{"formula": "NaGaH3", "sg": "P21/c", "xc": "r²SCAN", "E_g (r2SCAN, no SOC) [eV]": 3.90}